When a Cl atom (bonded to Al; accepting an H bond from O; one of 2 alike) of intact adsorbed AlCl3 on α-cristobalite SiO2(101) surface with 4.9 single silanol groups per nm² (coverage 0.61 × 10¹⁴ cm⁻²) is calculated with HSE06 ΔSCF on r²SCAN+rVV10 geometries (remark: not checked against measurements), the Cl 2p3/2 core-electron binding energy shift (ΔCEBE) relative to Cl bound to Al in an isolated AlCl3 molecule is -1.41 eV.

When a Cl atom (bonded to Ti; one of 4 alike) of intact adsorbed TiCl4 on a-Al2O3 (7.2 OH/nm²) (coverage 0.90 × 10¹⁴ cm⁻²) is calculated with r²SCAN ΔSCF on r²SCAN+rVV10 geometries (remark: not checked against measurements; one small patch, and a learned potential made the glass; the surface is metastable, as it has a lower form), the Cl 2p3/2 core-electron binding energy shift (ΔCEBE) relative to Cl bound to Ti in an isolated TiCl4 molecule is -2.41 eV, the initial-state Cl 2p3/2 chemical shift referenced to Ti-bonded Cl in the free TiCl4 molecule is -1.46 eV and the electronic relaxation part of the chlorine 2p3/2 XPS shift, referenced to Cl attached to Ti in TiCl4 vapour is -0.95 eV.

We ran r²SCAN ΔSCF on r²SCAN+rVV10 geometries on a Cl atom (in Cl3Hf; bonded to Hf) of the adsorbed product of the step HfCl4 → HfCl3* + Cl* on Ru(0001) with a quarter monolayer of atomic oxygen adsorbed at hcp hollows in a (2×2) arrangement (coverage 0.99 × 10¹⁴ cm⁻²) (remark: not checked against measurements; the product may have lower forms) and found that its Cl 2p3/2 XPS chemical shift referenced to Cl bonded to Hf in the free HfCl4 molecule after addition of the adsorbate-free surface's work function is -2.84 eV, its Cl 2p3/2 XPS shift due to initial-state effects, relative to Hf-bound Cl in HfCl4 vapor, after adding the work function of the surface without adsorbate is -0.97 eV and its Cl 2p3/2 core-level shift minus its initial-state part, both relative to Cl bonded to Hf in gas-phase HfCl4 and with the adsorbate-free surface work function added is -1.87 eV.

When a Cl atom (bonded to Ir of the surface) of reacted HCl (split into Cl (on Ir) and H (on Ir)) on O-covered Ir(111) (0.25 ML, fcc sites, 2×2) (coverage 0.98 × 10¹⁴ cm⁻²) is calculated with PBEsol ΔSCF on r²SCAN+rVV10 geometries (remark: not checked against measurements; other products may be lower), the Cl 2p3/2 XPS chemical shift referenced to Cl bonded to H in the free HCl molecule after addition of the adsorbate-free surface's work function is -4.64 eV.

We ran PBEsol ΔSCF on r²SCAN+rVV10 geometries on a Cl atom (in Cl4Mo; bonded to Mo) of the adsorbed product of the step O-H* + MoCl5 → O-MoCl4* + HCl on hydroxyl-covered monoclinic HfO2(-111) with OH densities of 2.3 nm⁻² (terminal) and 2.3 nm⁻² (bridging) (coverage 0.76 × 10¹⁴ cm⁻²) (remark: not checked against measurements; the product may have lower forms) and found that its Cl 2p3/2 core-electron binding energy shift (ΔCEBE) relative to Cl bound to H in an isolated HCl molecule is -4.04 eV.